[PBE] monoclinic Ge1 Ni3 Si3 Ta1 (Pm), -0.75% biaxial strain in the (001) plane: density of states within about 0.2 eV of the Fermi energy = 0.406 states/eV per atom, E_strain = 0.877 meV/atom, direction-averaged in-plane stress σip (positive for tension) = -1.558 GPa
[RPBE] L21 Co2CrSi: density of states within about 0.2 eV of the Fermi energy = 0.541 states/eV per atom, mean Fermi velocity ⟨vF⟩ = 2.021 10⁵ m/s, spin polarisation in the vicinity of the Fermi level = 99.95 %, maximum local spin moment = 1.973 μB
[WC] Se4 Sn1 Zr1, free-standing 2D crystal, -0.5% uniaxial strain along a shortest lattice vector: density of states within about 0.2 eV of the Fermi energy = 0.197 states/eV per atom
[r²SCAN] Hf2CuAl (P3m1): density of states within about 0.2 eV of the Fermi energy = 0.557 states/eV per atom, mean Fermi velocity ⟨vF⟩ = 3.530 10⁵ m/s